Computed values

Q: What does HISS give for the (110) face of ordered CoNiGe0.5Si1.5 (space group Fmm2) (t_film = 4.4 Å)?
A: The magnetization M is 0.38 μB per atom.

Task: estimate the HSE06 hybrid DFT result for the (10-10) face of GaAl2P3 (space group P31m) (t_film = 11.6 Å).
Answer: calculated lowest direct bandgap 2.506 eV